Simulation summary

Within HSE06, Ba3SrH6Br2 (Cm) is found to have a theoretical bandgap energy of 3.0 eV.
PdTeSe (Pmn2_1) was studied in PBEsol, where its theoretical bandgap energy equals 0.0 eV.
WMoGa (I4mm) was studied in HSE12s+SOC, where its theoretical bandgap energy equals 0.0 eV.
Within HSE06, CsKNaSb (P-3m1) (uniaxially strained by -4.5% along [11-20], zero transverse strain) is found to have a theoretical bandgap energy of 1.0 eV.
Within HSE06, AuCu2In (I-4m2) is found to have a theoretical bandgap energy of 0.0 eV.
In2Ga2AsSbP2 (Pm) was studied in MS2, where its theoretical bandgap energy equals 0.3 eV.
Within HSE06, YNiAuZn (R3m) (+0.75% biaxial strain in the (0001) plane) is found to have a theoretical bandgap energy of 0.0 eV.
MgZnGeSe4 (I-4) was studied in evGW0@PBEsol, where its theoretical bandgap energy equals 2.7 eV.
Ga2AlPSb2 (P3m1) (+2% (10-10) biaxial strain) was studied in HISS (remark: doubtful), where its theoretical bandgap energy equals 0.2 eV.
Within LC-ωPBE, MgCd3SeTe3 (C2) (keeping the MgMn3SeTe3 lattice) is found to have a theoretical bandgap energy of 6.5 eV.
Within HSE06+D3, AlBrI2 (Cm) is found to have a theoretical bandgap energy of 3.4 eV.
HfZrSn (I4mm) (keeping the HfNbSn lattice) was studied in r²SCAN+SOC, where its theoretical bandgap energy equals 0.0 eV.
Within GW (G0W0 from r²SCAN), Ga2AlPAs2 (P3m1) (+0.75% (0001) biaxial strain) is found to have a theoretical bandgap energy of 2.0 eV.
Within HSE06, CsNaMoCl6 (P312) (+1.2% (0001) biaxial strain) is found to have a theoretical bandgap energy of 1.5 eV.
Within HLE16, GaAl2As3 (P3m1) (+1% (10-10) biaxial strain) is found to have a theoretical bandgap energy of 1.3 eV.
Within r²SCAN+SOC, CdHgSeTe (Pm) is found to have a theoretical bandgap energy of 0.0 eV.